Simulation summary

[LDA] rutile vanadium dioxide, spins up-up-down-down: largest spin moment on one atom = 0.170 μB, energy relative to the parallel start = 19.18 meV per V atom
[PBEsol] ordered Zr₀.₅Ti₀.₅O₂ in C2/m, #12: hole mass (harmonic mean over directions) = 1.728 m_e
[GLLB-SC] C₈H₂₆Al₂N₄ in P1̄, #2: hole mass (harmonic mean over directions) = 3.293 m_e
[PBEsol] Cu₄Mg₂SiGeS₆Se₂ in Cm, #8, at 5 GPa: hole mass (harmonic mean over directions) = 0.505 m_e